We ran hybrid DFT (HSE06) on intermetallic CoRh₃Cu₄Al₈ (space group Imm2) (remark: doubtful: it includes the strain energy of another functional's geometry) and found that its energy of mixing from RhCuAl2 and CoCuAl2 in the Cmme structure is 4.182 meV/atom.